First-principles data

When a sheet of PtZrSnSe6 (on the lattice of HfZrSnSe6) is calculated with DFT-PBEsol, the electron affinity is 5.11 eV.

When a nanosheet of ordered GeS$_{0.5}$Se$_{0.5}$ is calculated with DFT-PBE, the electron affinity is 3.58 eV.

We ran DFT-PBEsol on a sheet of SnNBr and found that its electron affinity is 5.02 eV.

When a nanosheet of Sb$_{2}$Se$_{2}$Te is calculated with HSE06@PBE, the electron affinity is 4.50 eV.